Calculated properties

## SiCl₃F adsorbed on the NiSi (010) facet terminated by nickel and silicon (b axis shortest, c axis longest)
r2SCAN+rVV10//rev-vdW-DF2 results
remark: the same calculation in rev-vdW-DF2 missed its lab check on binding energies
harmonic Gibbs free energy of adsorption at 10 Pa and 200 °C: 0.77 eV
harmonic Gibbs free energy of adsorption at 10 Pa and 300 °C: 1.01 eV
harmonic Gibbs free energy of adsorption at 10 Pa and 400 °C: 1.24 eV

## HF adsorbed on the Co/Si-terminated CoSi₂(110) surface
rev-vdW-DF2 results
remark: this method missed its lab check on binding energies
harmonic Gibbs free energy of adsorption at 10 Pa and 200 °C: 0.70 eV
harmonic Gibbs free energy of adsorption at 10 Pa and 300 °C: 0.89 eV
harmonic Gibbs free energy of adsorption at 10 Pa and 400 °C: 1.07 eV

## AlFI₂ adsorbed on Al-terminated D023-ZrAl₃(110)
optB88-vdW//rev-vdW-DF2 results
remark: the same calculation in rev-vdW-DF2 missed its lab check on binding energies
harmonic Gibbs free energy of adsorption at 10 Pa and 200 °C: -1.22 eV
harmonic Gibbs free energy of adsorption at 10 Pa and 300 °C: -0.95 eV
harmonic Gibbs free energy of adsorption at 10 Pa and 400 °C: -0.68 eV

## AlCl₃ adsorbed on the Al/Ru-terminated RuAl(110) surface
rev-vdW-DF2 results
remark: this method missed its lab check on binding energies
harmonic Gibbs free energy of adsorption at 10 Pa and 200 °C: -1.05 eV
harmonic Gibbs free energy of adsorption at 10 Pa and 300 °C: -0.80 eV
harmonic Gibbs free energy of adsorption at 10 Pa and 400 °C: -0.56 eV

## cyclo-C(CHCH₃)CHCHCHCH adsorption structure on Rh(100)
optB88-vdW//rev-vdW-DF2 results
remark: the same calculation in rev-vdW-DF2 missed its lab check on binding energies
harmonic Gibbs free energy of adsorption at 10 Pa and 200 °C: -2.46 eV
harmonic Gibbs free energy of adsorption at 10 Pa and 300 °C: -2.16 eV
harmonic Gibbs free energy of adsorption at 10 Pa and 400 °C: -1.86 eV

## Al(dmap)I2 adsorbed on Al-terminated NiAl(100), dmap: 1-dimethylamino-2-propoxide
rev-vdW-DF2 results
remark: this method missed its lab check on binding energies; some starts fell apart, so it may be short-lived
harmonic Gibbs free energy of adsorption at 10 Pa and 200 °C: -1.46 eV
harmonic Gibbs free energy of adsorption at 10 Pa and 300 °C: -1.16 eV
harmonic Gibbs free energy of adsorption at 10 Pa and 400 °C: -0.86 eV

## CH₃CHO adsorbed on Al/Cu-terminated η2-CuAl (001) (b < c < a axis convention)
optB88-vdW//rev-vdW-DF2 results
remark: the same calculation in rev-vdW-DF2 missed its lab check on binding energies
harmonic Gibbs free energy of adsorption at 10 Pa and 200 °C: -0.76 eV
harmonic Gibbs free energy of adsorption at 10 Pa and 300 °C: -0.49 eV
harmonic Gibbs free energy of adsorption at 10 Pa and 400 °C: -0.22 eV

## SiBr3N(CH3)2 adsorbed on Mo/Si-terminated tetragonal MoSi2(110)
optB88-vdW//rev-vdW-DF2 results
remark: the same calculation in rev-vdW-DF2 missed its lab check on binding energies; an adsorbate has partly split
harmonic Gibbs free energy of adsorption at 10 Pa and 200 °C: -0.97 eV
harmonic Gibbs free energy of adsorption at 10 Pa and 300 °C: -0.70 eV
harmonic Gibbs free energy of adsorption at 10 Pa and 400 °C: -0.43 eV